| crystal | symmetry | case | functional | remark | result |
|---|---|---|---|---|---|
| rhombohedral S2Sb2Se | R-3m, No. 166 | - | r2SCAN+D3(BJ) | - | lowest optical phonon at the zone centre (negative if imaginary) 54.10 cm⁻¹ |
| trigonal HgTe2Zn | P3m1, No. 156 | - | GGA-PBEsol | - | lowest optical phonon at the zone centre (negative if imaginary) 25.96 cm⁻¹; mean lattice thermal conductivity at 300 K 2.124 W/(m K); lattice thermal conductivity across the c axis at 300 K 2.318 W/(m K); mean lattice thermal conductivity at 300 K with a single isotope of each element 2.141 W/(m K) |
| tetragonal Ba2IrNZn | P4/mmm, No. 123 | uniaxial strain ε = -1% along [110] | HISS | - | lowest optical phonon at the zone centre (negative if imaginary) 29.41 cm⁻¹ |
| IrCo7 | Fm-3m | on the lattice of IrRh7 | PET-OMat-S (machine-learned potential) | - | lowest optical phonon at the zone centre (negative if imaginary) 58.16 cm⁻¹ |
| trigonal Ba2CaSe3 | P-3m1, No. 164 | - | GGA-PBEsol | - | lowest optical phonon at the zone centre (negative if imaginary) 63.43 cm⁻¹; mean electronic relative permittivity 5.718; mean linear thermal expansion coefficient at 300 K 14.31 10⁻⁶/K; thermal expansion coefficient across the c axis at 300 K 14.59 10⁻⁶/K; thermal expansion coefficient along the c axis at 300 K 13.74 10⁻⁶/K; mean Grüneisen parameter at 300 K 1.464 |
| monoclinic AuClI2Rb4 | P2/m, No. 10 | in the unit cell of Cs4AuI2Cl | GGA-PBEsol | - | lowest optical phonon at the zone centre (negative if imaginary) 24.99 cm⁻¹; mean electronic relative permittivity 2.764; long-wavelength refractive index (mean over directions) 1.663 |
| tetragonal BeGeHgTe4 | I-4, No. 82 | - | GGA-PBEsol | - | lowest optical phonon at the zone centre (negative if imaginary) 44.57 cm⁻¹ |
| TaPd5 | Cmmm | +2.4% biaxial strain in the (010) plane, other dimensions held | MACE-MPA-0 (machine-learned potential) | - | lowest optical phonon at the zone centre (negative if imaginary) 66.36 cm⁻¹ |
| tetragonal Mg4PdSn | I422, No. 97 | - | PET-OMat-S (machine-learned potential) | - | lowest optical phonon at the zone centre (negative if imaginary) 79.95 cm⁻¹ |
| orthorhombic CuMg3Zn2 | Amm2, No. 38 | in the unit cell of AgMg3Zn2 | PET-OMat-S (machine-learned potential) | - | lowest optical phonon at the zone centre (negative if imaginary) 66.12 cm⁻¹ |
| trigonal As2Cs3Na2Rb | P3m1, No. 156 | in the unit cell of Cs3RbNa2P2 | HSE | doubtful: it relaxed to a cell whose proportions differ from the given one's by over 8% | lowest optical phonon at the zone centre (negative if imaginary) 17.67 cm⁻¹ |
| cubic GaPd2Y | Fm-3m, No. 225 | - | HISS | - | lowest optical phonon at the zone centre (negative if imaginary) 68.81 cm⁻¹ |
| zinc-blende mercury telluride | - | (001) in-plane biaxial strain of +1.2% | SOGGA | - | lowest optical phonon at the zone centre (negative if imaginary) 109.1 cm⁻¹ |
| monoclinic AgBa2Br5 | C2/c, No. 15 | - | GGA-PBEsol | - | lowest optical phonon at the zone centre (negative if imaginary) 24.45 cm⁻¹; mean electronic relative permittivity 4.121; long-wavelength refractive index (mean over directions) 2.030 |
| Ba3La | P4/mmm | - | GGA-PBEsol | - | lowest optical phonon at the zone centre (negative if imaginary) 38.78 cm⁻¹ |
| w-boron nitride | P63mc, No. 186 | shear strain of +1.12% between the [1-100] and [11-20] directions | HSE | - | lowest optical phonon at the zone centre (negative if imaginary) 487.2 cm⁻¹ |